First-principles data

V₂N (space group P3̄1m, #162), hydrogen diffusing interstitially, over-barrier hopping only, direction not stated; r²SCAN + harmonic transition-state theory (remark: not checked against measurements; reaching this path from the most stable site may cost more); ratio of deuterium's diffusivity to hydrogen's (100 °C) 1.33; ratio of deuterium's diffusivity to hydrogen's (400 °C) 0.94; ratio of deuterium's diffusivity to hydrogen's (800 °C) 0.80
HfC (space group Fm3̄m, #225), hydrogen diffusing interstitially, without tunneling correction; r²SCAN + harmonic transition-state theory (remark: not checked against measurements; most of the impurity would be trapped at vacancies, so a measured diffusivity would be lower); ratio of deuterium's diffusivity to hydrogen's (100 °C) 0.24; ratio of deuterium's diffusivity to hydrogen's (400 °C) 0.45; ratio of deuterium's diffusivity to hydrogen's (800 °C) 0.58
Al₃Sc (space group Pm3̄m, #221), hydrogen diffusing interstitially, without tunneling correction; r²SCAN + harmonic transition-state theory (remark: not checked against measurements); ratio of deuterium's diffusivity to hydrogen's (100 °C) 0.79; ratio of deuterium's diffusivity to hydrogen's (400 °C) 0.75; ratio of deuterium's diffusivity to hydrogen's (800 °C) 0.72